Computed values

## Rb2Tl3AgO2S (space group Pmm2)
MS0 results
enthalpy of formation: -0.55 eV per atom

## TaMoReSe6 (space group Cm), sheet, 1 layer
BEEF-vdW results
enthalpy of formation: -0.55 eV per atom

## LaYAgCu (space group P4mm), (110) surface, 10.0 Å film
HISS results
calculated bandgap energy: 0.00 eV

## Sn4SbP2 (space group R-3m), substitutional Al on the Sn site (AlSn) (6-fold site), 1 in every 16 substituted
r2SCAN+rVV10 results
remark: doubtful: it includes the strain energy of another functional's geometry
ΔE_sub: -0.01 eV

## In2Ga2Se3S (space group Fmm2)
PET-OMat-S (machine-learned potential) results
max. Γ phonon freq. (computed cell): 322.4 cm^-1

## ThZrTiO6 (space group Cm), neutral Ti-on-Th antisite, 36-atom cell, from the pure elements
HSE results
E_f: 4.12 eV

## Hf3Ta4TiSi4 (space group Amm2)
BEEF-vdW results
volume per atom: 16.9 Å³ per atom

## MgPt2Ga (space group Fmmm)
GGA-PBEsol results
incompressibility: 173 GPa